harmonic transition-state theory on optB88-vdW//rev-vdW-DF2 predicts that the reaction SiH3F* → SiH3* + F* on Ru(0001) (remark: the same calculation in rev-vdW-DF2 missed its lab check on barriers; it probably has a faster way to split; only an estimate, as no saddle converged; a reactant or product has no intact minimum) has a log10(k_rev/s⁻¹) at 300 °C, per site at unit coverages of 8.2.

r2SCAN+rVV10 predicts that Al_5 on TiN(111):O, with O in all sites of the next N layer (lowest heaped or upright form) (remark: an idealized termination) has a min. d(Al–Al), intracluster of 2.58 Å, a nearest-neighbor distance to a surface O atom of 1.85 Å, a net Bader charge of the cluster of 5.64 e, a sum of the Hirshfeld spin moments of the cluster atoms of 0.8 μB and an adhesion energy of the cluster to the support, without cluster relaxation energy (positive = attractive) of 9.89 eV.

harmonic transition-state theory on RPBE//rev-vdW-DF2 predicts that the loss of one Br atom from adsorbed AlH(CH3)2Br to the Al/Sc-terminated Al3Sc(111) surface, leaving AlH(CH3)2* and Br* (remark: no saddle, as the path falls straight to the products) has a log10 of the forward rate constant in s⁻¹ at 200 °C of 10.3, a log10 of the forward rate constant in s⁻¹ at 300 °C of 10.5, a log10 of the forward rate constant in s⁻¹ at 400 °C of 10.7 and a log10(k_rev/s⁻¹) at 300 °C, per site at unit coverages of 9.4.

LAK on r2SCAN geometries predicts that a Ga atom (bonded to 4 O; 3.61 Å from the defect) at an O vacancy holding one H (charge -1; as H on metal; the missing O was bonded to 3 Ga; nearest metals Ga at 1.8 Å, Ga at 1.9 Å, Ga at 2.4 Å, Ga at 3.3 Å and Ga at 3.6 Å) in Ga2O3 (amorphous) (remark: such values missed their lab check; a learned potential made the glass; metals trap two of the electrons, and in HSE06 such forms are almost never as stable as charge +1) has a ⁷¹Ga C_Q of -21.5 MHz.